Calculated properties

- C32H28F6N8O4Zn (P-1), S on F's site, site 2i at 0.5 1.0 0.66: r2SCAN+rVV10 with HSE06 band edges E(0/+1) - E_VBM 1.80 eV, E_CBM - E(0/+1) 3.47 eV, E(-1/0) - E_VBM 2.21 eV, E_CBM - E(-1/0) 3.06 eV
- alpha-aluminum oxide (R-3c), Ru interstitial defect: DD-RSH-CAM (remark: further charges may be stable) E(0/+1) - E_VBM 7.90 eV, E_CBM - E(0/+1) 2.15 eV, E(-2/0) - E_VBM 7.96 eV, E_CBM - E(-2/0) 2.09 eV, E(-4/-2) - E_VBM 9.29 eV, E_CBM - E(-4/-2) 0.77 eV